Simulation summary

LAK on r2SCAN geometries gives an O atom (bonded to 2 In and 1 Ga at 1.82 to 2.18 Å) (the higher in coupling of 2 such) in amorphous InGaZnO4 quenched at 270 K/ps (melt-quench model no. 3, without defects) (remark: such values missed their lab check; a learned potential made the glass) a ¹⁷O C_Q of 4.90 MHz.